DFT results

Crystal & Symmetry & Functional & Enthalpy of formation [eV atom⁻¹] \\
\hline
BaSrNiWO6 & F-43m & PBEsol & -2.40 \\